Simulation summary

Formula	System	Theory	Remark	Result
reaction of HF with SiH(GeH<sub>3</sub>)<sub>2</sub>–GeH<sub>3</sub> (model compound for SiGe) that cleaves the Si–Ge linkage in aqueous solution	3 further explicit waters, etchant at 1 mol/L, associative path	LC-ωPBE-D3(BJ)/SMD//B3LYP-D4	this method missed its lab check; the change with temperature is unreliable; ωB97M-V's barriers for Ge and SiGe are far above those from measured etch rates	log10 k (Eyring, per bond, k in s⁻¹, 80 °C, 1 M etchant) -6.7
Si–Si bond oxidation in SiH<sub>2</sub>(SiH<sub>3</sub>)-SiH<sub>3</sub> (Si cluster model) by aqueous ClO⁻	3 further explicit waters, etchant at 1 mol/L, multistep oxidation	ωB97M-V/C-PCM//B3LYP-D4	this method missed its lab check; the change with temperature is unreliable	log10 k (Eyring, per bond, k in s⁻¹, 80 °C, 1 M etchant) 2.7
Si–N bond cleavage in Si(NH<sub>2</sub>)<sub>3</sub>-NHCH<sub>3</sub> (a cluster model of SiCN) by HF<sub>2</sub>⁻ in aqueous solution	3 further explicit waters, etchant at 1 mol/L, associative path	ωB97M-V/C-PCM//B3LYP-D4	this method missed its lab check; the change with temperature is unreliable; ωB97M-V's Si-N barriers are far below those from measured etch rates	log10 k (Eyring, per bond, k in s⁻¹, 80 °C, 1 M etchant) 4.4
Si–Br bond cleavage by F⁻ in SiH(SiH<sub>3</sub>)<sub>2</sub>–Br (a cluster model of halogen-etched silicon) in aqueous solution	3 further explicit waters, etchant at 1 mol/L, associative path	LC-ωPBE-D3(BJ)/SMD//B3LYP-D4	this method missed its lab check; the change with temperature is unreliable; rough, as its top isn't a saddle	log10 k (Eyring, per bond, k in s⁻¹, 80 °C, 1 M etchant) 6.3
rupture of the Ge–H bond of the Ge model cluster GeH(GeH<sub>3</sub>)<sub>2</sub>–H by HCl(aq)	3 further explicit waters, etchant at 1 mol/L, its parts already together, direct path with no adduct	PBE0-D3(BJ)/SMD//B3LYP-D4	this method missed its lab check; the change with temperature is unreliable; ωB97M-V's barriers for Ge and SiGe are far above those from measured etch rates	log10 of the Eyring rate constant per bond (s⁻¹) at 80 °C and 1 M preassociated etchant -5.1
Si–O bond cleavage in Si(OH)<sub>3</sub>-OSi(OH)<sub>3</sub> (a cluster model of SiO<sub>2</sub>) by F⁻ in aqueous solution	2 further explicit waters, etchant at 1 mol/L, associative path	DLPNO-CCSD(T)/CBS//B3LYP-D4 plus ωB97M-V/SMD solvation	this method missed its lab check; the change with temperature is unreliable	log10 k (Eyring, per bond, k in s⁻¹, 80 °C, 1 M etchant) 4.8
the aqueous cleavage of the Si-N bond of Si(OH)3-NHSiF3 (a cluster model of silicon nitride) by HF2⁻	3 further explicit waters, etchant at 1 mol/L, associative path	r2SCAN-D4/SMD//B3LYP-D4	this method missed its lab check; the change with temperature is unreliable; a lower path may exist; ωB97M-V's Si-N barriers are far below those from measured etch rates	log10 k (Eyring, per bond, k in s⁻¹, 80 °C, 1 M etchant) 1.2
reaction of HF with Si(OH)<sub>3</sub>–OSiH<sub>3</sub> (model compound for SiO<sub>2</sub>) that cleaves the Si–O linkage in aqueous solution	2 further explicit waters, etchant at 1 mol/L, associative path	LC-ωPBE-D3(BJ)/SMD//B3LYP-D4	this method missed its lab check; the change with temperature is unreliable	log10 k (Eyring, per bond, k in s⁻¹, 80 °C, 1 M etchant) 1.3
reaction of H<sub>3</sub>PO<sub>4</sub> with GeH<sub>2</sub>(OH)–SGeH<sub>3</sub> (model compound for GeS<sub>2</sub>) that cleaves the Ge–S linkage in aqueous solution	3 further explicit waters, etchant at 1 mol/L, direct path with no adduct	r2SCAN-D4/SMD//B3LYP-D4	this method missed its lab check; the change with temperature is unreliable	log10 k (Eyring, per bond, k in s⁻¹, 80 °C, 1 M etchant) 1.0; log10 k (Eyring, per bond, k in s⁻¹, 160 °C, 1 M etchant) 1.3
the aqueous cleavage of the Si-N bond of Si(OH)2-NH in the ring Si(OH)2NH(SiH2NH) (a cluster model of silicon nitride) by water	3 further explicit waters, in pure water, associative path	PBE0-D3(BJ)/SMD//B3LYP-D4	this method missed its lab check; the change with temperature is unreliable; ωB97M-V's Si-N barriers are far below those from measured etch rates	log10 of the pseudo-first-order Eyring rate constant per bond in s⁻¹ at 80 °C in pure water 5.0; log10 of the pseudo-first-order Eyring rate constant per bond in s⁻¹ at 160 °C in pure water 4.8
aqueous reaction in which water splits the Si-O bond of the Hf-silicate cluster Si(OH)<sub>3</sub>-OHf(OH)<sub>3</sub>	3 further explicit waters, in pure water, associative path	r2SCAN-D4/SMD//B3LYP-D4	this method missed its lab check; the change with temperature is unreliable; the metal has fewer neighbors than in many solids, so may react far more easily than its film; the metal may hold too few waters; forms with a further bridge, which can be much lower, were left out	log10 of the pseudo-first-order Eyring rate constant per bond in s⁻¹ at 80 °C in pure water 2.2; log10 of the pseudo-first-order Eyring rate constant per bond in s⁻¹ at 160 °C in pure water 4.0
Si–Ge bond oxidation by aqueous HO<sub>2</sub>⁻ in the Si(OSiH<sub>3</sub>)<sub>2</sub>(GeH<sub>3</sub>)-GeH<sub>3</sub> cluster model of native-oxide-covered SiGe	3 further explicit waters, etchant at 1 mol/L, multistep oxidation	PBE0-D3(BJ)/SMD//B3LYP-D4	this method missed its lab check; the change with temperature is unreliable; rough, as its top isn't a saddle; ωB97M-V's barriers for Ge and SiGe are far above those from measured etch rates	log10 k (Eyring, per bond, k in s⁻¹, 80 °C, 1 M etchant) 5.9
Si–Ge bond cleavage in Si(SiH<sub>3</sub>)<sub>2</sub>(OH)-GeH<sub>3</sub> (a cluster model of SiGe) by HF<sub>2</sub>⁻ in aqueous solution	3 further explicit waters, etchant at 1 mol/L, associative path	PBE0-D3(BJ)/SMD//B3LYP-D4	this method missed its lab check; the change with temperature is unreliable; rough, as its top isn't a saddle; ωB97M-V's barriers for Ge and SiGe are far above those from measured etch rates	log10 k (Eyring, per bond, k in s⁻¹, 80 °C, 1 M etchant) 0.8
aqueous cleavage of the Si-N bond of Si(OSi(OH)3)(OH)2-NHSiH3 (a cluster model of nitride with silica on it) by HF with H3O⁺	3 further explicit waters, etchant at 1 mol/L, its parts already together, associative path	PBE0-D3(BJ)/SMD//B3LYP-D4	this method missed its lab check; the change with temperature is unreliable; ωB97M-V's Si-N barriers are far below those from measured etch rates	log10 of the Eyring rate constant per bond (s⁻¹) at 80 °C and 1 M preassociated etchant 6.7
Sc–N bond cleavage in Sc(OH)<sub>2</sub>(H<sub>2</sub>O)-NHSc(OH)<sub>2</sub>(H<sub>2</sub>O) (a cluster model of ScN) by OH⁻ in aqueous solution	3 further explicit waters, etchant at 1 mol/L, hydrolysis	r2SCAN-D4/SMD//B3LYP-D4	this method missed its lab check; the change with temperature is unreliable; the metal has fewer neighbors than in many solids, so may react far more easily than its film; the metal may hold too few waters; ωB97M-V's barriers on metals are below measured ones; forms with a further bridge, which can be much lower, were left out	log10 k (Eyring, per bond, k in s⁻¹, 80 °C, 1 M etchant) 7.7
Ga–O bond cleavage in GaF<sub>2</sub>(H<sub>2</sub>O)-OGa(OH)<sub>2</sub>(H<sub>2</sub>O) (a cluster model of Ga<sub>2</sub>O<sub>3</sub>) by HF<sub>2</sub>⁻ in aqueous solution	3 further explicit waters, etchant at 1 mol/L, a path on which the metal first binds the new group	PBE0-D3(BJ)/SMD//B3LYP-D4	this method missed its lab check; the change with temperature is unreliable; the metal has fewer neighbors than in many solids, so may react far more easily than its film; the metal may hold too few waters; ωB97M-V's barriers on metals are below measured ones; forms with a further bridge, which can be much lower, were left out	log10 k (Eyring, per bond, k in s⁻¹, 80 °C, 1 M etchant) 9.9